At the r²SCAN level, Cs2Al2CH2Te3 [P2/c] shows a formation energy of -0.7 eV per atom.
According to r2SCAN+rVV10, hexagonal Be3N2 has a formation energy of -1.2 eV per atom. Experiment gives Be3N2 (P63/mmc) a formation enthalpy of -136.5 kcal/mol (β, hexagonal, 298 K).
According to r²SCAN, CaTi2SnO6 [R3, No. 146] has a formation energy of -2.9 eV per atom.
At the r2SCAN+rVV10 level, BaSnSb2 [I-42d, No. 122] shows a formation energy of -0.6 eV per atom.
At the r2SCAN+U level, LaNiO2(O2) [P-1, No. 2] shows a formation energy of -1.9 eV per atom.
According to r2SCANh, Cs7Lu3Ga4HfO16 [P-4] has a formation energy of -2.5 eV per atom.
At the r2SCAN+rVV10 level, Hg2TeS [I-42d] shows a formation energy of -0.2 eV per atom.
According to r2SCAN+rVV10, CsZnBiAs [I4/mmm] has a formation energy of -0.4 eV per atom.
At the r2SCAN+U level, NiGeO3 [P2_1/c, No. 14] shows a formation energy of -1.6 eV per atom.
At the r2SCAN+U level, WSiO4 [I41/amd] shows a formation energy of -2.2 eV per atom.
At the r²SCAN level, Li2CdSiTe4 [I-4, No. 82] shows a formation energy of -0.6 eV per atom.
At the r²SCAN level, PdH [Fm-3m] shows a formation energy of -0.1 eV per atom.
At the r²SCAN level, Li5NbO5 [C2/m, No. 12] shows a formation energy of -2.5 eV per atom.
At the HSE06 level, LaZnAlP2O [R3m, No. 160] shows a formation energy of -1.6 eV per atom.
According to r2SCAN+U, MnF2 [C2/m, No. 12] has a formation energy of -2.9 eV per atom. Experimentally, MnF2 (P42/mnm) has a formation enthalpy of -189 kcal/mol, or -2.73 eV/atom (single crystal, 298 K).
According to r2SCAN+rVV10, CuAu-I ordered InGaAs2 has a formation energy of -0.4 eV per atom.